DFT results

We ran N12 on the neutral Te vacancy (Vac_Te) (site 1 of 3) in Mo2V2S5Te3 [P3m1] (cell size N_atoms = 36) and found that its density of states within about 0.4 eV of the Fermi level is 0.522 states/eV per atom, its spin polarisation near the Fermi level is -11.44 %, its net spin moment of the cell is 4.08 μB and its largest spin moment on one atom is 0.625 μB.
We ran r2SCAN on a neutral Ru antisite on the Ta site (Ru_Ta) in Ta2CrRu [Fm-3m] (cell size N_atoms = 32) and found that its density of states within about 0.4 eV of the Fermi level is 0.504 states/eV per atom.
We ran HSEsol on Zr substituting for Hf in HfTaGe [I4/mmm] (25% Zr) and found that its density of states within about 0.4 eV of the Fermi level is 0.357 states/eV per atom.
We ran r2SCAN on Pt-site Co (Co_Pt) in PtPd4InGe [P4/mmm] (1 out of 4) (remark: doubtful) and found that its density of states within about 0.4 eV of the Fermi level is 0.332 states/eV per atom and its spin polarisation near the Fermi level is -11.13 %.
When HfTiS2Se2 [C2/m] is calculated with BEEF-vdW, the density of states within about 0.4 eV of the Fermi level is 0.350 states/eV per atom.
When a neutral Cu-on-Y antisite in YPt2Cu [P4/mmm] (32-atom cell) is calculated with r2SCAN, the density of states within about 0.4 eV of the Fermi level is 0.213 states/eV per atom.
When neutral O in an interstitial position (O_i) in MgPt2Ni [P4/mmm] (cell size N_atoms = 32) is calculated with r2SCAN+rVV10, the density of states within about 0.4 eV of the Fermi level is 0.637 states/eV per atom, the spin polarisation near the Fermi level is -42.83 %, the net spin moment of the cell is 8.575 μB and the largest spin moment on one atom is 0.853 μB.
We ran r2SCAN+SOC on Cu-site Cd (Cd_Cu) in RbCuTe3 [C2/c] (1 out of 6) and found that its density of states within about 0.4 eV of the Fermi level is 0.341 states/eV per atom.
When Si substituting for C in YRhBC [P4/nmm] (1 in 8) is calculated with TM, the density of states within about 0.4 eV of the Fermi level is 0.334 states/eV per atom.
When Ru-site Pb (Pb_Ru) in CsCl-type VRu (1 out of 16) is calculated with HSEsol, the density of states within about 0.4 eV of the Fermi level is 0.857 states/eV per atom.
When LaIrAl2 [R3m] is calculated with MGGAC, the density of states within about 0.4 eV of the Fermi level is 0.642 states/eV per atom.
We ran r2SCAN on B-site Cl (Cl_B) in HfFe5B2 [Immm] (25% Cl doping) and found that its density of states within about 0.4 eV of the Fermi level is 0.501 states/eV per atom, its spin polarisation near the Fermi level is -10.97 %, its net spin moment of the cell is 24.27 μB and its largest spin moment on one atom is 2.737 μB.
We ran HSE12s on a neutral Y-on-Ir antisite in Y2Ir3Ga [P63/mmc] (36-atom cell) and found that its density of states within about 0.4 eV of the Fermi level is 0.481 states/eV per atom.
When the neutral S vacancy (V_S) (site 3 of 4) in Hf2ZrTaS8 [P2/m] (cell size N_atoms = 24) is calculated with r2SCAN, the density of states within about 0.4 eV of the Fermi level is 0.425 states/eV per atom.
We ran HSE06 on a neutral Sr interstitial in Sr2LuWO6 [C2/m] (30-atom cell) and found that its density of states within about 0.4 eV of the Fermi level is 0.157 states/eV per atom.
When Ge-site Si (Si_Ge) in Fe12CoGe3 [Pm-3m] (1 out of 6) is calculated with PBEsol, the density of states within about 0.4 eV of the Fermi level is 1.036 states/eV per atom, the spin polarisation near the Fermi level is -12.53 %, the net spin moment of the cell is 48.32 μB and the largest spin moment on one atom is 2.518 μB.
When Sn2CdSeTe2 [C2] is calculated with optB86b-vdW, the density of states within about 0.4 eV of the Fermi level is 0.237 states/eV per atom.
When SrIr2In9 [P6/mmm] is calculated with r2SCAN, the density of states within about 0.4 eV of the Fermi level is 0.246 states/eV per atom.
When the neutral Mg vacancy (V_Mg) in CaMg2La [Fm-3m] (cell size N_atoms = 32) is calculated with MS0, the density of states within about 0.4 eV of the Fermi level is 0.839 states/eV per atom.
We ran r2SCAN on Co-site Fe (Fe_Co) (site 3 of 3) in RuCoAl2 [P4mm] (1 out of 12) and found that its density of states within about 0.4 eV of the Fermi level is 0.551 states/eV per atom.
We ran HISS on Al-site Ru (Ru_Al) in Ti5Al2C3 MAX phase (1 out of 8) and found that its density of states within about 0.4 eV of the Fermi level is 0.317 states/eV per atom.
When Se substituting for B (site 4 of 4) in W3CrB4 [P1] (1 in 16) is calculated with HSE06, the density of states within about 0.4 eV of the Fermi level is 0.322 states/eV per atom.
When La3Rh18Ga2Si10 [C2] (two dopants in close proximity) is calculated with HSE06, the density of states within about 0.4 eV of the Fermi level is 0.276 states/eV per atom.
When SnGe4 [I4_1/a] is calculated with PBEsol, the density of states within about 0.4 eV of the Fermi level is 0.050 states/eV per atom.